Simulation summary

DFT (r2SCAN) predicts that Sc5CN4 (I4/m) has a calculated energy band gap of 0.0 eV.
hybrid DFT (HSE06) gives Cd4ZnSe5 (R3m) a calculated energy band gap of 1.5 eV.
hybrid DFT (HSE06) gives Ag24CuP23S24 (Cm) a calculated energy band gap of 0.2 eV.
GW (G₀W₀@r²SCAN) predicts that C2H6P2S6 (P2_1/c) has a calculated energy band gap of 3.7 eV.